{"compound": "amorphous AlF3", "system": "reaction Al* + 3 F* + 2 Ga(NMe2)3(g) → Al vacancy + AlF(NMe2)2(g) + 2 GaF(NMe2)2(g) at a top Al atom (originally bonded to 5 F), 1.39 nm² cell", "method": "ωB97M-V//r²SCAN+rVV10", "remark": "r2SCAN+rVV10 missed its lab check on which materials etch; one site of one small amorphous model", "overall reaction energy per removed atom [eV]": 4.76}
{"compound": "solid NiCl₂", "space_group": "R-3m", "system": "etch reaction NiCl2(s) + CH3SH(g) → NiCl(SCH3)(g) + HCl(g)", "method": "ωB97M-V//r²SCAN+rVV10", "remark": "only r2SCAN+rVV10 has a lab check's verdict", "overall reaction energy per removed atom [eV]": 3.11}
{"compound": "amorphous Al2O3 with 7.2 F per nm²", "system": "reaction Al* + 3 F* + 2 Zn(C2H5)2(g) → Al vacancy + AlF(C2H5)2(g) + 2 ZnF(C2H5)(g) at a top Al atom (originally bonded to 2 O and 2 F), 1.11 nm² cell", "method": "ωB97M-V//r²SCAN+rVV10", "remark": "r2SCAN+rVV10 missed its lab check on which materials etch; one patch of a glass that a learned potential made; the surface is metastable, as it has a lower form", "overall reaction energy per removed atom [eV]": 4.51}
{"compound": "surface-fluorinated wurtzite ZnO(10-10), θ(F) = 11.9 nm⁻²", "system": "reaction Zn* + 2 F* + 2 Ga(NMe2)3(g) → Zn vacancy + Zn(NMe2)2(g) + 2 GaF(NMe2)2(g) at a top Zn atom (originally bonded to 4 F and 1 O), 1.34 nm² cell", "method": "RPBE//r²SCAN+rVV10", "remark": "r2SCAN+rVV10 missed its lab check on which materials etch; the last uptake includes an O atom's return to its site; the surface is metastable, as it has a lower form", "overall reaction energy per removed atom [eV]": 0.94}
{"compound": "HfF₄ surface with (100) orientation", "system": "reaction Hf* + 4 F* + 3 Al(CH3)3(g) → Hf vacancy + HfF(CH3)3(g) + 3 AlF(CH3)2(g) at a top Hf atom (originally bonded to 6 F), 1.52 nm² cell", "method": "RPBE//r²SCAN+rVV10", "remark": "r2SCAN+rVV10 missed its lab check on which materials etch", "overall reaction energy per removed atom [eV]": 1.64}
{"compound": "LaF₃ surface with (0001) orientation", "system": "reaction La* + 3 F* + 2 Hacac(g) → La vacancy + LaF(acac)2(g) + 2 HF(g) at a top La atom (originally bonded to 9 F), 1.33 nm² cell", "method": "rev-vdW-DF2//r²SCAN+rVV10", "remark": "r2SCAN+rVV10 missed its lab check on which materials etch", "overall reaction energy per removed atom [eV]": 4.84}
{"compound": "(100) crystal plane of beta-phase ZrF₄, as a surface", "system": "reaction Zr* + 4 F* + H(Me2amd)(g) → Zr vacancy + ZrF3(Me2amd)(g) + HF(g) (Me2amd = N,N'-dimethylacetamidinate) at a top Zr atom (originally bonded to 6 F), 1.54 nm² cell", "method": "r²SCAN+rVV10", "remark": "this method missed its lab check on which materials etch", "overall reaction energy per removed atom [eV]": 3.75}
{"compound": "anatase TiO₂(101) after fluorination to 10.3 F nm⁻²", "system": "reaction Ti* + 4 F* + 3 Hhfac(g) → Ti vacancy + TiF(hfac)3(g) + 3 HF(g) at a top Ti atom (originally bonded to 4 O and 2 F), 1.16 nm² cell", "method": "HSE06-D3(BJ)//r²SCAN+rVV10", "remark": "r2SCAN+rVV10 missed its lab check on which materials etch; the last uptake includes an O atom's return to its site", "overall reaction energy per removed atom [eV]": 4.23}